Computed values

According to r2SCAN meta-GGA, La7Sn3 [C2/m] has an unscreened intraband plasma energy of 2.36 eV, a minimum Drude plasma frequency over polarization directions of 1.93 eV, a lowest plasmon frequency of 11.82 eV, a LSPR quality factor −ε′/ε″ (λ = 633 nm) of 0.12, a solar energy absorption of an opaque layer of 42 % and a visible light transmittance of a 10 nm film of 24 %.
According to r2SCAN meta-GGA, Zr2PdAu3Al2 [P3m1] has a Fermi-level DOS including spin-orbit effects of 0.49 per eV per atom.
At the r2SCAN meta-GGA level, Sc8CuAg2 [C2/m] shows an average net Bader charge per Sc atom of 1.15 e, an average net Bader charge per Cu atom of -3.18 e and an average net Bader charge per Ag atom of -3.03 e.
According to r2SCAN meta-GGA, KYb(SO4)2 [P-1, triclinic] has a m*h,b of 3.7 m_e and a hole effective mass along a direction 17° from [101] of 42 m_e.
According to r2SCAN meta-GGA, Au4In3 [I4/mmm, tetragonal] has a volume per atom of 20 Å³ per atom.
According to r2SCAN meta-GGA, SrBi2SnO6 [R3] has a ΔHf of -1.8 eV atom⁻¹.
According to r2SCAN shifted to the HSE06 gap, RbBi(SeO4)2 [P-3, trigonal] has a direct optical absorption onset E_onset at 1 μm⁻¹ of 4.92 eV, a calculated absorption onset relative to the band gap of 0.09 eV, a direct optical absorption onset E_onset at 10 μm⁻¹ of 5.20 eV, an optical absorption coefficient for vertical transitions at a wavelength of 589 nm of 0.00 per μm and an ideal solar cell efficiency for a 0.5 μm thick absorber with direct absorption only of 0.0 %.
At the r2SCAN+rVV10 shifted to the HSE06 gap level, FeTiTe3 [P2_1/m, monoclinic] shows a calculated absorption onset relative to the band gap of 0.14 eV, a direct optical absorption onset E_onset at 10 μm⁻¹ of 1.03 eV, an optical absorption coefficient for vertical transitions at a wavelength of 589 nm of 48 per μm and an ideal solar cell efficiency for a 0.5 μm thick absorber with direct absorption only of 15.5 %.
According to r2SCAN meta-GGA, Pt8Zn2Ge [C2/m] has a per-atom electron population of the occupied Ge(4p) states of 2.7 and an occupied Ge 4p band center relative to the Fermi level of -5.16 eV.
According to HSE06 hybrid DFT, Yb-123 (Ba2YbCu3O7) has a calculated Eg of 0.0 eV.
According to r2SCAN+rVV10, La4Y3MgTe8 [R-3m, rhombohedral] has a volume per atom of 31 Å³ per atom.
At the r2SCAN meta-GGA level, Sc3NbCo4 [I4/mmm, tetragonal] shows a L* (CIELAB colour) of 77, a color coordinate a* of -2, a b* coordinate in CIELAB colour space of -2 and a colour coordinate C* (CIELAB) of 3.
At the r2SCAN meta-GGA level, Y2MgSn [P4/mmm, tetragonal] shows an imaginary part of the interband dielectric function at 0.5 eV of 21, an imaginary part of the interband dielectric function at 0.75 eV of 22, an imaginary part of the interband dielectric function at 1 eV of 23, an imaginary part of the interband dielectric function at 1.25 eV of 20, an imaginary part of the interband dielectric function at 1.5 eV of 18 and an imaginary part of the interband dielectric function at 2 eV of 16.
At the HSE06 hybrid DFT level, Gd4B2N5 [C2/m, monoclinic] shows a calculated Eg of 0.0 eV.
According to r2SCAN meta-GGA, PdPtBi [C2/m] has a zz component of the Pd electric-field-gradient tensor in its principal axis system of 4.91 ×10²¹ V/m², an asymmetry parameter of the electric field gradient at Pd of 0.87, an unsigned quadrupole coupling constant (QCC) of Pd of 78.3 MHz, a highest-frequency Pd NQR line of 21.2 MHz, a zz component of the Bi electric-field-gradient tensor in its principal axis system of -5.49 ×10²¹ V/m² and an asymmetry parameter of the electric field gradient at Bi of 0.87.
At the r2SCAN meta-GGA level, Li2B4O7 [I4_1cd, tetragonal] shows a per-atom electron population of the occupied B(2p) states of 1.1, a DOS-weighted average of E − E_VBM over occupied B 2p states of -5.24 eV, a per-atom electron population of the occupied O(2p) states of 5.0 and a DOS-weighted average of E − E_VBM over occupied O 2p states of -3.29 eV.